At the OFR2 level, orthorhombic NbMoNi₂Co₄ (Cmmm, #65) shows a density of states within about 0.2 eV of the Fermi energy of 0.659 states/eV per atom, a spin polarization near the Fermi level of -46.34 % and a maximum local spin moment of 0.197 μ_B. According to HSE12s, orthorhombic Hf₂ZrCrN₄ (Pmmm, #47) has a density of states within about 0.2 eV of the Fermi energy of 0.225 states/eV per atom, a spin polarization near the Fermi level of -1.18 %, a Voigt–Reuss–Hill shear modulus of 181.1 GPa, a Young's modulus E in the Hill approximation of 439.4 GPa, a maximum local spin moment of 3.027 μ_B and a Poisson's ratio νH in the Hill approximation of 0.213. According to MS0, tetragonal ordered Mo₃Sn₀.₅Si₀.₅ (P4/mmm, #123) has a density of states within about 0.2 eV of the Fermi energy of 0.758 states/eV per atom. According to DFT-LDA, hexagonal In₂ZrC (P6₃/mmc, #194) has a density of states within about 0.2 eV of the Fermi energy of 0.787 states/eV per atom.